DFT results

| Crystal | Symmetry | System | Functional | E_vac − EF [eV] |
|---|---|---|---|---|
| LaTi2Al20 | Fd-3m | (111) surface, ending in La over 3 Al | r²SCAN | 3.55 |
| Ta3B4(011) surface | Immm | outermost layer B, subsurface B and B | r²SCAN | 5.53 |
| YIrIn5(001) surface | P4/mmm | outermost layer YIn, subsurface 2 In | r²SCAN | 3.62 |
| FeIr4 | I4/m | (110) surface, ending in Ir over Ir and Ir | r²SCAN | 4.88 |
| Zr4NbC4(110) surface | I4/m | outermost layer a half layer of Nb, subsurface ZrC | r²SCAN | 2.85 |
| Ti5Ga3(10-10) surface | P63/mcm | outermost layer TiGa, subsurface Ti | r²SCAN | 3.96 |
| YCu3O4(110) surface | Pm-3n | outermost layer Cu, subsurface YO2 | r²SCAN | 5.15 |
| Sm3Tl5(110) surface | Cmcm | outermost layer Tl, subsurface Tl and 2 Sm | r²SCAN | 3.65 |
| LaNiRuSi2 | I-4m2 | (001) surface, ending in Si over NiRu | r²SCAN | 4.71 |
| Ti8N5(001) surface | P-4m2 | outermost layer Ti2N, subsurface Ti and N | r²SCAN | 3.48 |
| Mo2FeB2 | P4/mbm | (100) surface, ending in Fe over B | r²SCAN | 4.21 |
| Na4AuTl | Fmmm | (001) surface, ending in Na over 2 Au | r²SCAN | 2.54 |
| Mg3Ag4(110) surface | I4/mmm | outermost layer Mg3Ag4, subsurface Mg3Ag4 | r²SCAN | 4.14 |
| 2H-AuAlO2(10-11) surface | P63/mmc | outermost layer O (out of AuO), subsurface Al | r²SCAN | 6.65 |
| YPt2Sn(10-10) surface | P63/mmc | outermost layer a half layer of Sn, subsurface YPt2 | r²SCAN | 4.07 |
| BaSr2Ga4(011) surface | Immm | outermost layer a half layer of Ba, subsurface Sr | r²SCAN | 1.89 |
| ZrMoP(11-20) surface | P-62m | outermost layer a half layer of Mo, subsurface Mo | r²SCAN | 4.06 |
| Zr3Ge(110) surface | P42/n | outermost layer 2 Zr, subsurface ZrGe | r²SCAN | 3.37 |
| TiRh4In3 | I4/mmm | (101) surface, ending in In over Rh and Ti | r²SCAN | 4.21 |
| Ti3Mn2Cu(101) surface | P4/mmm | outermost layer TiMn, subsurface TiCu | r²SCAN | 3.56 |
| ScTa4C5(10-110) surface | R-3m | outermost layer ScTa4C5, subsurface ScTa4C5 | r²SCAN | 3.57 |
| CoAsS(001) surface | Pmn21 | outermost layer S, subsurface Co | r²SCAN | 5.19 |
| TbCu4In | F-43m | (111) surface, ending in 3 Cu over Tb | r²SCAN | 4.91 |
| Mo5B2P(110) surface | I4/mcm | outermost layer a half layer of Mo, subsurface B | r²SCAN | 4.25 |
| GdAuIn(11-21) surface | P-62m | outermost layer AuIn, subsurface Gd | r²SCAN | 4.07 |
| MnNiP(0001) surface | P-62m | outermost layer Ni3P2, subsurface Mn3P | r²SCAN | 5.13 |
| half-Heusler ScNiSb(100) surface | - | outermost layer Ni, subsurface ScSb | r²SCAN | 3.45 |
| CaYRh2Zn(011) surface | Imm2 | outermost layer Rh, subsurface Ca | r²SCAN | 2.88 |
| Ba8NiPdAu2(001) surface | P2/m | outermost layer 2 Ba, subsurface 2 Au | r²SCAN | 2.28 |
| Mn2FeGe(111) surface | F-43m | outermost layer Mn, subsurface Ge | r²SCAN | 3.34 |
| Pd3In(110) surface | Pm-3m | outermost layer 2 Pd, subsurface PdIn | r²SCAN | 4.49 |
| LaRhSi2(010) surface | Cmcm | outermost layer a half layer of Si, subsurface La | r²SCAN | 3.80 |